Calculated properties

crystal	space group	system	method	remark	result
bromellite (BeO)	-	vacancy–vacancy complex (V_O–V_O), charge -2, atom: Be with 2 O at 1.76 Å and 4 Be at 2.10 to 2.26 Å, 1.2 Å from the defect	r²SCAN ΔSCF	such values missed their lab check, which had only other elements; functionals differ on Be's initial-state shifts	initial-state Be 1s binding-energy shift with respect to the pristine crystal -2.36 eV; final-state term of the Be 1s CLS (referenced to the defect-free bulk) -1.45 eV
4H-SiC	P6₃mc, No. 186	Be–S complex (Be_Si–S_C), 4H polytype, charge 0, on the C site with 4 Si at 1.89 Å and the Si site with 4 C at 1.89 to 1.90 Å, atom: Be with 3 C at 1.83 to 1.84 Å and 1 S at 2.12 Å, part of the defect	r²SCAN ΔSCF	such values missed their lab check, which had only other elements; functionals differ on Be's initial-state shifts	initial-state component of the Be 1s XPS chemical shift, referenced to beryllium substituting for silicon in the -2 charge state 1.04 eV; final-state relaxation contribution to the Be 1s BE shift (reference: Be on the Si sublattice at charge -2) 0.13 eV